r2SCAN+rVV10 predicts that ZnAlSiN3 (I-42d) has a G-modulus of 130 GPa and an elastic modulus (E) of 325 GPa. r²SCAN gives BaLaZn2Si2 (P-3m1) a G-modulus of 45 GPa and an elastic modulus (E) of 110 GPa. r2SCAN+U gives Co3AsO8 (C2/m) a G-modulus of 82 GPa and an elastic modulus (E) of 202 GPa. r2SCAN+D4 predicts that ordered Hf2.5Ti0.5Te2 (Cmmm) has a G-modulus of 33 GPa and an elastic modulus (E) of 80 GPa.